Simulation summary

Formula  System  Functional  Remark  Result
SiI3 adsorbed on Si-terminated TaSi2(10-12)  -  rev-vdW-DF2  some starts fell apart, so it may be short-lived  shortest bond from adsorbate Si to surface Ta 2.57 Å; shortest bond from adsorbate I to surface Si 3.08 Å; shortest bond from adsorbate I to surface Ta 3.10 Å; longest I-Si bond length within the adsorbate 2.72 Å
SiH3Cl adsorbate on a distorted, bare cubic TaN(100) slab  coverage 0.65 per nm², intact  rev-vdW-DF2  partly dissociated, with a bond stretched by over 18%; distant slab atoms move, so it may depend on the cell's size; the thin slab distorts; the surface is metastable, as it has a lower form; at best metastable, as a reacted form is lower in r2SCAN+rVV10  shortest bond from adsorbate Si to surface Ta 2.70 Å